First-principles data

ruthenium metal [P63/mmc], freestanding 0.44-nm-diameter nanowire oriented along the [2-1-10] direction, 3 atoms per repeat by DFT (r2SCAN) (remark: magnetic here, unlike the bulk, perhaps spuriously) -> largest local magnetic moment on any atom 1.26 Bohr magnetons, min. on-site moment μ_min (negative if antiparallel to μ_max) 0.62 Bohr magnetons, net total of the atom-resolved magnetic moments (3-atom cell) 2.50 Bohr magnetons
gas-phase reaction Ta(NMe2)5 → Ta(NMe2)4 + NMe2 by PBE0-D3(BJ) (remark: not checked against measurements) -> bond dissociation enthalpy (BDE) at 298 K 266.2 kJ/mol, reaction entropy at a temperature of 298 K and a pressure of 1 bar 228 J/(mol K)
CH4 on clean β-Si3N4(0001), coverage 0.67 per nm², reacted: split into CH3 (on Si) and H (on N), 1 C-H bond opened by RPBE-D3//r2SCAN+rVV10 (remark: not checked against measurements; the surface is metastable, as it has a lower form; other products may be lower) -> reactive adsorption energy from the gas (negative if exothermic) -1.63 eV
interstitial molecular N2 in amorphous Ga2O3, at a site beside a void where it rests at charge 0 as an N2 molecule, with N bonded to no metal, and N bonded to no metal, Fermi level at the conduction band minimum, against N2 gas by HISS (remark: a learned potential made the glass; not checked against measurements; without dispersion; one site in one model) -> energy of formation for charge state 0 0.15 eV
gas-phase EI fragmentation pathway W(C2H4)(CO)4 + e⁻ → [W(CO)4]⁺ + C2H4 + 2e⁻ by PBE0-D3(BJ)//ωB97X-D3(BJ) (remark: not checked against measurements) -> thermodynamic energy threshold E_thr at 0 K 10.04 eV
Rh2Si(111) surface [Pnma], outer planes as cut: Rh/Rh/Rh/Rh at depths of 0.0/0.2/0.4/0.5 Å, axes: 5.5 × 3.9 × 7.4 Å by rev-vdW-DF2 (remark: not checked against measurements) -> surface energy σ (at mid-range chemical potentials) 2.84 J/m², surface energy σ (Si-poor limit) 2.63 J/m², surface energy σ (Si-rich limit) 3.05 J/m²
bilayer of α-In2Se3-type Ga2S3 (fourfold side down) midway between AbBcA BcCaB and AbBcA CaAbC stacking, sites lettered from the bottom, anions in capitals by r2SCAN+rVV10 (remark: not checked against measurements) -> energy relative to AbBcA BcCaB stacking 14.92 meV per unit cell, interlayer distance between facing atomic planes 3.285 Å, Δφ (electrostatic potential in vacuum, above minus below) -3152.2 mV
amorphous In-Ga mixed oxide with a molar In-to-Ga ratio of 1:2, O atom (bonded to 2 In and 2 Ga at 1.89 to 2.24 Å), defect-free, quenched sample 2 by DFT (r2SCAN) (remark: such values missed their lab check; a learned potential made the glass; the sign means little, as η is near 1) -> ¹⁷O quadrupole coupling C_Q (eQV_zz/h) 2.40 MHz, quadrupolar asymmetry 0.92